Compound, Theory, Remark, Reaction energy at infinite separation of the adsorbed species [eV]
decomposition of surface-bound CH3C(CH3)CH3 to surface-bound CH3C(CH2)CH3 and hydrogen adatom on Ru(10-11), r2SCAN+rVV10//rev-vdW-DF2, not checked against measurements, -0.99
decomposition of surface-bound SiCl2CH3 to surface-bound SiClCH3 and chlorine adatom on Mo(110), RPBE//rev-vdW-DF2, not checked against measurements, -0.45